Calculations on AgMgVCl$_6$ [P$\bar{3}$1c] with r²SCAN+U yield an in-plane electron effective mass m*$_{ab}$ of 19 m_0 and a conduction-band effective mass along c of 14 m_0.
With r2SCAN meta-GGA, we obtain for Ca$_7$Ge$_3$N$_2$ [Cmmm] an average interband dielectric loss factor ε″ over the 800–2500 nm band of 4.8.
With r2SCAN meta-GGA, we obtain for La$_4$Pd$_{12}$In [Im$\bar{3}$m] a CIELAB lightness L* of 74, an a* coordinate in CIELAB color space of 1, a CIELAB b* of -3 and a chroma C* of 3.
With r2SCAN meta-GGA, we obtain for Ca$_2$Pt$_4$AuGa$_3$ [P$\bar{4}$m2] an unscreened Drude ħω_p of 4.42 eV, a minimum unscreened plasma energy over polarizations of 4.22 eV, a lowest plasmon excitation energy of 12.85 eV, a plasmonic FOM (−Re ε/Im ε) at 633 nm of 0.43, a solar absorptivity of the opaque material of 37 % and a visible light transmittance of a 10 nm film of 29 %.